DFT results

IGZO in No. 160, vanadium substitutional on In; HSE06 hybrid DFT (remark: less sure for a partly filled d or f shell; the host's gap may be too narrow; this method missed its lab check); trap level E$_{t}$ − E$_{v}$ (+2/+1) 1.00 eV; trap depth E$_{c}$ − E$_{t}$ (+2/+1) 2.04 eV; trap level E$_{t}$ − E$_{v}$ (+1/0) 1.92 eV; trap depth E$_{c}$ − E$_{t}$ (+1/0) 1.11 eV
alpha-quartz SiO2 in P3221, P on Si's site next to interstitial H, charge 0, atom: P with 1 H at 1.40 Å and 4 O at 1.59 to 1.67 Å, part of the defect; r2SCAN ΔSCF (remark: such values missed their lab check, which had only other elements); P 2p XPS chemical shift vs. P on the Si site (q = +1) -2.66 eV; initial-state term of ΔE$_{B}$(P 2p) (reference: P on the Si site, defect charge +1) -2.34 eV; core-hole screening contribution to the P 2p binding-energy shift with respect to substitutional P_Si with charge +1 -0.32 eV
elemental silicon, Re$_\text{i}$ defect, net spin 1 μB at charge 0 and 2 μB at charge -1; HISS + one-dimensional multiphonon theory with HSE06 coupling (remark: the spin is unsure; such values missed their lab check badly, and real capture can be far faster); direct multiphonon-emission cross section for conduction-band electron capture at room temperature, q = 0 5.6e-16 cm²
an extra In atom in amorphous Si4O5N2, charge +3, mean over cells' lowest sites; r2SCAN meta-GGA (remark: this method missed its lab check; a learned potential made the glass); distance between In and the closest atom 1.99 Å
the gas-phase reaction Ti(nPr)(NMe2)3 → TiH(NMe2)3 + propene; r2SCAN-D4//PBE0-D3(BJ) (remark: not checked against measurements); reaction enthalpy at 298 K 113.8 kJ mol⁻¹
gas-phase reaction SnMe3(OSiH3) → SnMe3 + OSiH3; ωB97M-V//PBE0-D3(BJ) (remark: not checked against measurements); ΔH$_{diss}$(298 K) of the bond 424.0 kJ mol⁻¹; ΔG$_{r}$ at 298 K and 1 bar 379 kJ mol⁻¹; ΔG$_{r}$ at 500 K and 1 bar 346 kJ mol⁻¹; ΔG$_{r}$ at 700 K and 1 bar 312 kJ mol⁻¹
interstitial O in amorphous In-Ga oxide (In:Ga = 2:1), at a site where it rests at charge 0 as a peroxide ion, with O bonded to Ga at 1.96 Å, Ga at 2.23 Å, and O bonded to Ga at 1.96 Å, In at 2.28 Å, Fermi level at the conduction band minimum, against ½O2; r2SCAN meta-GGA (remark: a learned potential made the glass; not checked against measurements, and a related check on crystals missed; a single hole may be bound too weakly; one site in one model); E$_{form}$, charge state -1 0.51 eV
(10-14) MgCl$_{2}$ surface, reaction Mg* + Cl* + iPrOH(g) → Mg(OiPr)* + HCl(g) at a top Mg atom (originally bonded to 5 Cl), 1.56 nm² cell; RPBE//r2SCAN+rVV10 (remark: not checked against measurements); reaction energy of ligand uptake 0.97 eV
gas-phase dissociative ionization e⁻ + CrO2HEt → Cr(O)HEt + O⁺ + 2 e⁻; ωB97M-V//ωB97X-D3(BJ) (remark: not checked against measurements; unsure, as CCSD(T) disagrees; the double hybrid and the other functionals disagree); E$_{th}$ (thermochemical, 0 K) 18.55 eV
bare NiSi(010), in the setting Pnma, whose b is the shortest axis, C atom (bonded to 3 H and O) of intact adsorbed SiMe3(OMe), coverage 0.89 per nm²; r2SCAN ΔSCF on r2SCAN+rVV10 geometries (remark: not checked against measurements; the thin slab distorts; the surface is metastable, as it has a lower form); core-level C 1s binding-energy shift (relative to C bonded to 3 H and O in gaseous SiMe3(OMe), after adding the adsorbate-free surface's work function) -0.53 eV; initial-state part of the C 1s shift (relative to C bonded to 3 H and O in gaseous SiMe3(OMe), after adding the adsorbate-free surface's work function) 1.98 eV; final-state (screening) part of the C 1s shift (relative to C bonded to 3 H and O in gaseous SiMe3(OMe), after adding the adsorbate-free surface's work function) -2.51 eV
Ru at the coincidence interface of Cu(111) with two sheets of graphene, one solute atom per 0.66 nm², matched at 12:13 surface cells, rotated by 16.1°, graphene strained by -1.5% and -1.5%; RPBE+D4 (remark: the same calculation in r2SCAN missed its lab check; an idealized interface, with no sites tried inside the graphene); ΔW$_{sep}$ per solute atom (Rice-Wang), solute on the Cu fracture surface, negative for embrittlement 0.04 eV
rutile SnO2 in P42/mnm, interstitial Pt; r2SCAN with HSE06 band edges (remark: a lower state may be missing; an unsure finite-size correction; a charge may not be stable); ZPL (h⁺ capture at q = +3) 1.51 eV; lattice relaxation energy for hole capture by the +3 charge state 1.48 eV; average phonon energy ⟨ħω⟩ for hole trapping at a defect of charge +3 46 meV; lower bound on the electron–phonon coupling strength (Huang–Rhys S) for hole capture at defect charge +3 32.0; classical nonradiative hole-trapping barrier (defect charge +3 before capture) 0.00 eV
gallium mononitride, S$_\text{N}$ defect, with the pure elements as reservoirs; rev-vdW-DF2 with HSE06 band edges (remark: not converged with the cell's size; not checked against measurements); E$_{form}$ (E$_{F}$ at midgap) 0.73 eV; ground-state defect charge for E$_{F}$ − E$_{V}$ = E$_{g}$/2 1 e
polar Pca2₁ phase of ZrO$_{2}$ with 6.25 cat.% La and 3.12 cat.% W, stress-free, one quasi-random Zr29La2WO64 cell, single domain, axis 1 the long one and 3 along the polarization as counted from fluorite; DFT-LDA (remark: not checked against measurements); d33 -4.4 pm/V; d31 -1.5 pm/V; d32 -2.3 pm/V; d15 -2.1 pm/V; d24 9.9 pm/V; d33,f (clamped film, along c) -5.78 pm/V
amorphous TiO$_{2}$ surface bearing 4.1 OH groups per nm², full inhibitor layer of trimethoxy(propyl)silane (bound by Si(nPr)(OMe)3 + H* → SiC5H13O2* + CH4O), 1.46 nm² cell, 2.0 molecules per nm²; HSE06-D3(BJ)//r2SCAN+rVV10 (remark: r2SCAN+rVV10 missed its lab check on layers' densities and losses; one patch of a glass that a learned potential made; sensitive to the site); layer-averaged reaction energy per molecule -1.10 eV; energy change on re-adsorption of the most loosely bound inhibitor molecule -0.89 eV
formation of MoO$_{2}$* and Cl* from MoO$_{2}$Cl* on the Mo/N-terminated β-Mo$_{2}$N(001) slab; optB88-vdW//rev-vdW-DF2 (remark: the same calculation in rev-vdW-DF2 missed its lab check); energy barrier for the surface reaction from the adsorbed initial state 0.49 eV
Ge–Sn bond oxidation in Ge(OH)$_{3}$-SnH$_{3}$ (GeSn cluster model) by aqueous H$_{2}$O$_{2}$, 3 further explicit waters, etchant at 1 mol/L, multistep oxidation; ωB97M-V/C-PCM//B3LYP-D4 (remark: this method missed its lab check); free energy of the pre-reaction complex with respect to the isolated reactants at 25 °C 17.1 kJ mol⁻¹; ΔG$_{TS1}$ vs. isolated reactants (Ge–O bond making plus 3 H transfers, T = 25 °C) 87.6 kJ mol⁻¹; relative Gibbs energy of the intermediate adduct (25 °C, separated reactants taken as zero) 39.9 kJ mol⁻¹; Gibbs free energy of the product complex relative to the separated reactants at 25 °C -339.2 kJ mol⁻¹
the reaction CH2CH* → C2H2* + H* on Si-terminated TiSi(210) (axes b < c < a); rev-vdW-DF2 (remark: not checked against measurements); ΔE$_{rxn}$ (species adsorbed separately) 0.01 eV
H2 adsorbed on Co/Si-terminated CoSi(100); detailed balance with unit sticking on r2SCAN+rVV10//rev-vdW-DF2 (remark: the same calculation in rev-vdW-DF2 missed its lab check on binding energies; the slab's lower magnetic state isn't used); log10 of the thermal desorption rate constant k$_{des}$ in s⁻¹ at 200 °C 6.6; log10 of the thermal desorption rate constant k$_{des}$ in s⁻¹ at 300 °C 8.0; log10 of the thermal desorption rate constant k$_{des}$ in s⁻¹ at 400 °C 9.0
iodine adatom on free-standing monolayer hexagonal BN; HSE06 hybrid DFT; most positive stable charge state 0.00 e; most negative stable charge state -1 e
RuAl in Pm-3m, randomly placed Ru vacancies, 2.8 per 100 lattice sites, or 6% of the Ru sites; GGA-PBEsol; typical nearest-neighbour Ru–Ru separation 2.95 Å; typical nearest-neighbor distance from Ru to Al 2.56 Å; typical nearest-neighbour Al–Al separation 2.95 Å
e + SiH$_{2}$(OH$_{2}$) → H + SiH(OH$_{2}$)+ + 2e (dissociative ionization, gas phase); PBE0-D3(BJ)//ωB97X-D3(BJ) (remark: not checked against measurements); E$_{th}$ (thermochemical, 0 K) 9.64 eV
K–W pair (neutral atoms, isolated), lowest electronic state found, classical scattering by the repulsive part of the potential, K striking W at rest, by laboratory energy; scalar-relativistic r2SCAN (remark: not checked against measurements); nuclear stopping cross section at 121 eV 151 eV Å²; nuclear stopping cross section at 364 eV 278 eV Å²; nuclear stopping cross section at 1213 eV 503 eV Å²; nuclear stopping cross section at 3638 eV 783 eV Å²
gas-phase reaction Ti(NEt2)(OMe)3 → TiH(OMe)3 + EtN=CHMe; transition-state theory on r2SCAN-D4//PBE0-D3(BJ) (remark: not checked against measurements; the saddle lies below the separated products); decadic logarithm of k∞ in s⁻¹ at a temperature of 200 °C -6.8; decadic logarithm of k∞ in s⁻¹ at a temperature of 300 °C -3.4; decadic logarithm of k∞ in s⁻¹ at a temperature of 400 °C -1.0